[r²SCAN] LiNbO3 (Pm-3m) (remark: doubtful): CBM effective mass = 0.42 m_e
[PBEsol] O₉SnSr₃Ti₂ (P4/mmm), +2.4% uniaxial strain along [100]: CBM effective mass = 0.63 m_e